Computed values

compound  system  theory  remark  result
aqueous cleavage of the Sb-O bond of Sb(OH)2-OSb(OH)2 (a cluster model of the native oxide of a III-V compound of Sb) by water  3 further explicit waters, in pure water, associative path  LC-ωPBE-D3(BJ)/SMD//B3LYP-D4  this method missed its lab check; no saddle was found, so a constrained structure stands in for it  relative Gibbs energy of TS4 (Sb-O bond breaking, 25 °C, separated reactants set to zero) 26.4 kJ mol⁻¹
the aqueous cleavage of the Si-N bond of SiF3-N(SiH3)2 (a cluster model of silicon nitride) by HF with acetic acid  3 further explicit waters, etchant at 1 mol/L, its parts already together, associative path  ωB97M-V/C-PCM//B3LYP-D4  this method missed its lab check; in ωB97M-V/SMD it lies below a neighboring minimum, so is no barrier from that side  ΔG‡ of TS4 (H transfer) measured from the separated reactants at 25 °C -16.5 kJ mol⁻¹
aqueous cleavage of the B-O bond of B(OH)2-OSi(OH)3 (a cluster model of borosilicate glass) by HF with acetic acid  3 further explicit waters, etchant at 1 mol/L, its parts already together, associative path  r²SCAN-D4/SMD//B3LYP-D4  this method missed its lab check  relative Gibbs energy of TS4 (B-O bond breaking, 25 °C, separated reactants set to zero) 30.4 kJ mol⁻¹; product-complex free energy at 25 °C, referenced to the free reactants 12.8 kJ mol⁻¹
the aqueous cleavage of the Si-N bond of Si(NH2)F2-N(SiH3)2 (a cluster model of silicon nitride) by OH⁻  3 further explicit waters, etchant at 1 mol/L, associative path  r²SCAN-D4/SMD//B3LYP-D4  this method missed its lab check; in ωB97M-V/SMD it lies below a neighboring minimum, so is no barrier from that side  ΔG‡ of TS4 (H transfer) measured from the separated reactants at 25 °C -13.3 kJ mol⁻¹
Si–Si oxidation by HO<sub>2</sub>⁻(aq) in silicon modeled as the Si(SiH<sub>3</sub>)<sub>2</sub>F-SiH<sub>3</sub> cluster  3 further explicit waters, etchant at 1 mol/L, multistep oxidation  DLPNO-CCSD(T)/CBS//B3LYP-D4 plus ωB97M-V/SMD solvation  this method missed its lab check  Gibbs energy of the fourth transition state relative to the separated reactants (Si-O forms, Si-Si breaks, O-O breaks and H transfer, 25 °C) -8.4 kJ/mol; product-complex free energy at 25 °C, referenced to the free reactants -540.3 kJ mol⁻¹
acid hydrolysis of the Si–N bond in the silicon nitride cluster model Si(NH<sub>2</sub>)(OH)<sub>2</sub>-N(SiH<sub>3</sub>)<sub>2</sub> by H<sub>3</sub>O⁺ in aqueous solution  3 further explicit waters, etchant at 1 mol/L, associative path  ωB97M-V/C-PCM//B3LYP-D4  this method missed its lab check  relative Gibbs energy of TS4 (Si-N bond breaking, 25 °C, separated reactants set to zero) -9.4 kJ mol⁻¹; product-complex free energy at 25 °C, referenced to the free reactants -27.2 kJ mol⁻¹
aqueous Si–N cleavage of the Si(NH<sub>2</sub>)<sub>2</sub>(OH)-N(SiH<sub>3</sub>)<sub>2</sub> cluster model of SiN_x with water as the reactant and H<sub>3</sub>PO<sub>4</sub> as the promoter  3 further explicit waters, etchant at 1 mol/L, associative path  LC-ωPBE-D3(BJ)/SMD//B3LYP-D4  this method missed its lab check; in ωB97M-V/SMD it lies below a neighboring minimum, so is no barrier from that side  ΔG‡ of TS4 (H transfer) measured from the separated reactants at 25 °C -68.3 kJ mol⁻¹; Gibbs energy of the seventh transition state relative to the separated reactants (H transfer, 25 °C) -17.0 kJ/mol
F⁻-induced Ge-Ge bond breaking in GeH(OH)<sub>2</sub>-GeH<sub>3</sub> (a germanium cluster model) in water  3 further explicit waters, etchant at 1 mol/L, associative path  ωB97M-V/SMD//B3LYP-D4  this method missed its lab check  ΔG‡ of TS4 (H transfer) measured from the separated reactants at 25 °C 114.5 kJ mol⁻¹; product-complex free energy at 25 °C, referenced to the free reactants 22.4 kJ mol⁻¹
aqueous cleavage of the Si-O bond of SiF2-O in the ring SiF2O(SiH2O)4 (a cluster model of SiO2) by HF2⁻  3 further explicit waters, etchant at 1 mol/L, associative path  ωB97M-V/SMD//B3LYP-D4  this method missed its lab check  relative Gibbs energy of TS4 (Si-O bond breaking, 25 °C, separated reactants set to zero) -4.7 kJ mol⁻¹; product-complex free energy at 25 °C, referenced to the free reactants -17.4 kJ mol⁻¹
breaking of the Si-N bond by OH⁻(aq) in SiN_x modeled as the cluster Si(NH<sub>2</sub>)(OH)<sub>2</sub>-NHSiH<sub>3</sub>  3 further explicit waters, etchant at 1 mol/L, associative path  DLPNO-CCSD(T)/CBS//B3LYP-D4 plus ωB97M-V/SMD solvation  this method missed its lab check; in ωB97M-V/SMD it lies below a neighboring minimum, so is no barrier from that side  ΔG‡ of TS4 (H transfer) measured from the separated reactants at 25 °C 43.7 kJ mol⁻¹; Gibbs energy of the fifth transition state relative to the separated reactants (Si-N breaks and H transfer, 25 °C) 45.4 kJ/mol
the aqueous cleavage of the Si-N bond of Si(NH2)2F-NHSiH3 (a cluster model of silicon nitride) by H3PO4  4 further explicit waters, etchant at 1 mol/L, associative path  LC-ωPBE-D3(BJ)/SMD//B3LYP-D4  this method missed its lab check; in ωB97M-V/SMD it lies below a neighboring minimum, so is no barrier from that side  ΔG‡ of TS4 (H transfer) measured from the separated reactants at 25 °C -71.3 kJ mol⁻¹
the aqueous cleavage of the Si-N bond of Si(NH2)3-N(CH3)SiH3 (a cluster model of SiCN) by HF  3 further explicit waters, etchant at 1 mol/L, associative path  PBE0-D3(BJ)/SMD//B3LYP-D4  this method missed its lab check  relative Gibbs energy of TS4 (Si-N bond breaking, 25 °C, separated reactants set to zero) -6.4 kJ mol⁻¹; product-complex free energy at 25 °C, referenced to the free reactants -83.4 kJ mol⁻¹
aqueous cleavage of the Si-N bond of Si(NH2)2F-NHSiH3 (a cluster model of silicon nitride) by acetic acid  3 further explicit waters, etchant at 1 mol/L, associative path  LC-ωPBE-D3(BJ)/SMD//B3LYP-D4  this method missed its lab check  G<sub>rel</sub> (TS4, Si-O formation, 25 °C, zero at separated reactants) -14.5 kJ mol⁻¹; G<sub>rel</sub> of the 4th intermediate (adduct, 25 °C, separated reactants as reference) -47.4 kJ mol⁻¹; G(fifth intermediate, adduct) − G(separated reactants) at 25 °C -14.6 kJ mol⁻¹; Gibbs energy of the sixth transition state relative to the separated reactants (H transfer, 25 °C) -10.9 kJ/mol; INT6 adduct free energy at 25 °C referenced to infinitely separated reactants -15.0 kJ mol⁻¹; Gibbs energy of the seventh transition state relative to the separated reactants (Si-N breaks, 25 °C) 5.1 kJ/mol
Ge–Si bond cleavage in GeHF<sub>2</sub>-SiH<sub>3</sub> (a cluster model of SiGe) by F⁻ in aqueous solution  3 further explicit waters, etchant at 1 mol/L, associative path  r²SCAN-D4/SMD//B3LYP-D4  this method missed its lab check  free energy of TS4 (2 hydrogen transfers) relative to the isolated reactants at 25 °C 114.4 kJ mol⁻¹; product-complex free energy at 25 °C, referenced to the free reactants -29.2 kJ mol⁻¹
breaking of the Si-N bond by H<sub>2</sub>F<sub>3</sub>⁻(aq) in SiN_x modeled as the cluster Si(NH<sub>2</sub>)<sub>2</sub>(OH)-NHSiH<sub>3</sub>  3 further explicit waters, etchant at 1 mol/L, associative path  ωB97M-V/SMD//B3LYP-D4  this method missed its lab check; in ωB97M-V/SMD it lies below a neighboring minimum, so is no barrier from that side  ΔG‡ of TS4 (H transfer) measured from the separated reactants at 25 °C -41.5 kJ mol⁻¹
Ge-Sn bond oxidation in an aqueous medium with H<sub>2</sub>O<sub>2</sub> as the oxidizing agent (GeSn represented by a GeF<sub>3</sub>-SnH<sub>3</sub> cluster)  3 further explicit waters, etchant at 1 mol/L, multistep oxidation  ωB97M-V/C-PCM//B3LYP-D4  this method missed its lab check  Gibbs energy of the fourth transition state relative to the separated reactants (Sn-O forms and Sn-O breaks, 25 °C) 47.5 kJ/mol; Gibbs energy of the fourth intermediate relative to the separated reactants (with the bond broken and nothing in its place, 25 °C) 39.4 kJ/mol; Gibbs energy of the fifth transition state relative to the separated reactants (Ge-O forms and O-O breaks, 25 °C) 91.3 kJ/mol; product-complex free energy at 25 °C, referenced to the free reactants -365.4 kJ mol⁻¹
aqueous-phase scission of the tantalum–oxygen bond in TaO(OH)<sub>2</sub>-OTaO(OH)<sub>2</sub> (a molecular model for Ta<sub>2</sub>O<sub>5</sub>) by the HF<sub>2</sub>⁻ ion  3 further explicit waters, etchant at 1 mol/L, a path on which the metal first binds the new group  r²SCAN-D4/SMD//B3LYP-D4  this method missed its lab check; no saddle was found, so a constrained structure stands in for it; includes the metal's uptake of water; the metal may hold too few waters; forms with a further bridge, which can be much lower, were left out  relative Gibbs energy of TS4 (Ta-O bond breaking, 25 °C, separated reactants set to zero) -77.1 kJ mol⁻¹
SiON wet-etch step in which HF and H<sub>3</sub>O⁺ jointly cleave the Si-O bond of the model cluster Si(NH<sub>2</sub>)<sub>2</sub>(OH)-OSiH<sub>3</sub> in water  3 further explicit waters, etchant at 1 mol/L, its parts already together, associative path  LC-ωPBE-D3(BJ)/SMD//B3LYP-D4  this method missed its lab check; in ωB97M-V/SMD it lies below a neighboring minimum, so is no barrier from that side  free energy of TS4 (2 hydrogen transfers) relative to the isolated reactants at 25 °C -84.6 kJ mol⁻¹; ΔG(TS5) vs. separated reactants (H transfer, 25 °C) -87.1 kJ mol⁻¹
aqueous Si etch reaction in which water assisted by NH2(CH2)2NH2 splits the Si-Si bond of the model cluster SiH<sub>2</sub>(SiH<sub>3</sub>)-SiH<sub>3</sub>  3 further explicit waters, etchant at 1 mol/L, associative path  PBE0-D3(BJ)/SMD//B3LYP-D4  this method missed its lab check  ΔG‡ of TS4 (H transfer) measured from the separated reactants at 25 °C 60.8 kJ mol⁻¹; product-complex free energy at 25 °C, referenced to the free reactants -27.3 kJ mol⁻¹
H<sub>3</sub>PO<sub>4</sub>-assisted hydrolysis of the Si–O bond in the silicon oxynitride cluster model Si(NH<sub>2</sub>)<sub>2</sub>(OH)-OSiH<sub>3</sub> in aqueous solution  3 further explicit waters, etchant at 1 mol/L, associative path  ωB97M-V/SMD//B3LYP-D4  this method missed its lab check; in ωB97M-V/SMD it lies below a neighboring minimum, so is no barrier from that side  ΔG‡ of TS4 (H transfer) measured from the separated reactants at 25 °C -50.4 kJ mol⁻¹; Gibbs energy of the seventh transition state relative to the separated reactants (H transfer, 25 °C) -31.7 kJ/mol; Gibbs energy of the eighth transition state relative to the separated reactants (H transfer, 25 °C) -25.0 kJ/mol
aqueous reaction in which water, with help from H<sub>3</sub>PO<sub>4</sub>, splits the Si-N bond of SiH(NH<sub>2</sub>)<sub>2</sub>-NHSiH<sub>3</sub> (a molecular model of polysilazane or H-rich nitride)  3 further explicit waters, etchant at 1 mol/L, associative path  ωB97M-V/SMD//B3LYP-D4  this method missed its lab check; in ωB97M-V/SMD it lies below a neighboring minimum, so is no barrier from that side  ΔG‡ of TS4 (H transfer) measured from the separated reactants at 25 °C -42.2 kJ mol⁻¹; Gibbs energy of the sixth transition state relative to the separated reactants (H transfer, 25 °C) -22.8 kJ/mol; Gibbs energy of the seventh transition state relative to the separated reactants (H transfer, 25 °C) -17.7 kJ/mol
breaking of the Si-N bond by HF<sub>2</sub>⁻(aq) in SiN_x modeled as the cluster Si(NH<sub>2</sub>)<sub>3</sub>-NHSi(NH<sub>2</sub>)<sub>3</sub>  3 further explicit waters, etchant at 1 mol/L, associative path  LC-ωPBE-D3(BJ)/SMD//B3LYP-D4  this method missed its lab check  relative Gibbs energy of TS4 (Si-N bond breaking, 25 °C, separated reactants set to zero) 14.8 kJ mol⁻¹; product-complex free energy at 25 °C, referenced to the free reactants -46.6 kJ mol⁻¹
scission by HF(aq) with H<sub>3</sub>PO<sub>4</sub>(aq) of the Si–N bond in the Si(NH<sub>2</sub>)<sub>3</sub>-N(SiH<sub>3</sub>)<sub>2</sub> cluster model of SiN_x  3 further explicit waters, etchant at 1 mol/L, its parts already together, associative path  PBE0-D3(BJ)/SMD//B3LYP-D4  this method missed its lab check  ΔG‡ of TS4 (H transfer) measured from the separated reactants at 25 °C -80.2 kJ mol⁻¹; G<sub>rel</sub> of the 4th intermediate (adduct, 25 °C, separated reactants as reference) -83.9 kJ mol⁻¹; relative free energy ΔG of the Si–N bond-breaking transition state TS5 at 25 °C (separated reactants taken as zero) -66.6 kJ mol⁻¹; product-complex free energy at 25 °C, referenced to the free reactants -123.2 kJ mol⁻¹
the aqueous cleavage of the Si-Sn bond of SiF3-SnH3 (a cluster model of SiGeSn) by OH⁻  3 further explicit waters, etchant at 1 mol/L, associative path  LC-ωPBE-D3(BJ)/SMD//B3LYP-D4  this method missed its lab check; in ωB97M-V/SMD it lies below a neighboring minimum, so is no barrier from that side  ΔG‡ of TS4 (H transfer) measured from the separated reactants at 25 °C -53.4 kJ mol⁻¹
aqueous cleavage of the Si-Si bond of SiH(NH2)2-SiH3 (a cluster model of silicon-rich nitride) by HF2⁻  3 further explicit waters, etchant at 1 mol/L, associative path  ωB97M-V/C-PCM//B3LYP-D4  this method missed its lab check  ΔG‡ of TS4 (H transfer) measured from the separated reactants at 25 °C -0.3 kJ mol⁻¹; product-complex free energy at 25 °C, referenced to the free reactants -122.3 kJ mol⁻¹
breaking of the Si-N bond by OH⁻(aq) in SiN_x modeled as the cluster Si(NH<sub>2</sub>)(OH)<sub>2</sub>-N(SiH<sub>3</sub>)<sub>2</sub>  3 further explicit waters, etchant at 1 mol/L, associative path  PBE0-D3(BJ)/SMD//B3LYP-D4  this method missed its lab check  relative Gibbs energy of TS4 (Si-N bond breaking, 25 °C, separated reactants set to zero) 45.4 kJ mol⁻¹; product-complex free energy at 25 °C, referenced to the free reactants -24.6 kJ mol⁻¹
hydrolysis of the Si–O bond in the SiO<sub>2</sub> cluster model Si(OSiH<sub>3</sub>)<sub>2</sub>F-OSiH<sub>3</sub> by H2O in aqueous solution  3 further explicit waters, in pure water, associative path  PBE0-D3(BJ)/SMD//B3LYP-D4  this method missed its lab check  relative Gibbs energy of TS4 (Si-O bond breaking, 25 °C, separated reactants set to zero) 56.2 kJ mol⁻¹; product-complex free energy at 25 °C, referenced to the free reactants 24.1 kJ mol⁻¹
aqueous cleavage of the Hf-N bond of Hf(NH2)3-NHHf(NH2)3 (a cluster model of a nitrogen-rich nitride of Hf) by HF2⁻  3 further explicit waters, etchant at 1 mol/L, a path on which the metal first binds the new group  PBE0-D3(BJ)/SMD//B3LYP-D4  this method missed its lab check; includes the metal's uptake of water; the metal may hold too few waters; forms with a further bridge, which can be much lower, were left out  relative Gibbs energy of TS4 (Hf-N bond breaking, 25 °C, separated reactants set to zero) -344.8 kJ mol⁻¹; product-complex free energy at 25 °C, referenced to the free reactants -392.7 kJ mol⁻¹
aqueous cleavage of the Si-O bond of Si(OSi(OH)3)F2-OSi(OH)3 (a cluster model of SiO2) by F⁻  3 further explicit waters, etchant at 1 mol/L, associative path  LC-ωPBE-D3(BJ)/SMD//B3LYP-D4  this method missed its lab check; in ωB97M-V/SMD it lies below a neighboring minimum, so is no barrier from that side  ΔG‡ of TS4 (H transfer) measured from the separated reactants at 25 °C 26.5 kJ mol⁻¹; relative free energy ΔG of the Si–O bond-breaking transition state TS5 at 25 °C (separated reactants taken as zero) 28.8 kJ mol⁻¹
aqueous cleavage of the Si-O bond of Si(CH(CH3)2)(OH)2-OSiH3 (a cluster model of a low-k film or a silane's monolayer) by HF with H3O⁺  3 further explicit waters, etchant at 1 mol/L, its parts already together, associative path  PBE0-D3(BJ)/SMD//B3LYP-D4  this method missed its lab check; in ωB97M-V/SMD it lies below a neighboring minimum, so is no barrier from that side  relative Gibbs energy of TS4 (Si-O bond breaking, 25 °C, separated reactants set to zero) 49.5 kJ mol⁻¹
the aqueous cleavage of the Si-N bond of Si(NH2)F2-N(SiH3)2 (a cluster model of silicon nitride) by acid hydrolysis with H3O⁺  3 further explicit waters, etchant at 1 mol/L, associative path  ωB97M-V/C-PCM//B3LYP-D4  this method missed its lab check  relative Gibbs energy of TS4 (Si-N bond breaking, 25 °C, separated reactants set to zero) 7.2 kJ mol⁻¹; product-complex free energy at 25 °C, referenced to the free reactants -53.9 kJ mol⁻¹
H3PO4-assisted Si(NH2)3-NHSi(OH)3 + H2O reaction (aqueous Si–N cleavage, silicon nitride cluster model)  3 further explicit waters, etchant at 1 mol/L, associative path  r²SCAN-D4/SMD//B3LYP-D4  this method missed its lab check  G<sub>rel</sub> (TS4, Si-O formation, 25 °C, zero at separated reactants) -48.9 kJ mol⁻¹; G<sub>rel</sub> of the 4th intermediate (adduct, 25 °C, separated reactants as reference) -84.3 kJ mol⁻¹; ΔG(TS5) vs. separated reactants (2 H transfers, 25 °C) -80.8 kJ mol⁻¹; G(fifth intermediate, adduct) − G(separated reactants) at 25 °C -107.6 kJ mol⁻¹; ΔG(isolated reactants → TS6) at 25 °C with the Si-O bond breaking in TS6 -39.4 kJ mol⁻¹; INT6 adduct free energy at 25 °C referenced to infinitely separated reactants -80.0 kJ mol⁻¹